Simulation summary

MoO$_{2}$Cl$_{2}$ on clean B3 (zinc-blende) ZnS(110) (undissociated, 0.82 molecules/nm²) was studied in r2SCAN+rVV10, where its shortest bond from adsorbate Mo to surface S equals 2.67 Å, its shortest bond from adsorbate O to surface Zn equals 2.18 Å, its largest change in Mo-Cl bond length on adsorption equals 0.060 Å and its largest change in Mo-O bond length on adsorption equals 0.037 Å.